Simulation summary

compound, space group, theory, remark, electronic density of states near the Fermi level (within about 0.2 eV) [states/eV per atom]
HgSb3, "I4/mmm, no. 139", vdW-DF-cx, doubtful, 0.529